Calculated properties

LAK gives TiW2Mn [P4/nmm] (+2.4% biaxial strain in the (001) plane, other dimensions held) a theoretical bandgap energy of 0.0 eV.

HSE06 hybrid DFT gives Ca3SnSe4 [No. 123] a theoretical bandgap energy of 0.8 eV.

HSE12+SOC gives ordered W1.5Mo1.5Ni [No. 99] ([001], [110] shear strain component = +4.5%) a theoretical bandgap energy of 0.0 eV.

SCAN gives Ta2Zn [Fmmm] (+2% uniaxial strain along [010]) a theoretical bandgap energy of 0.0 eV.